First-principles data

formula  symmetry  theory  mean atomic volume [A^3/atom]
RuAg2O5  I4mm  r2SCAN+D3(BJ)  15
cubic Al12Si  Im-3, cubic  r2SCAN+D3(BJ)  16
cubic TiCoNiZn  F-43m, cubic  SevenNet-l3i5 (machine-learned potential)  12
monoclinic InAl5As6  C2, monoclinic  r2SCAN+D4  23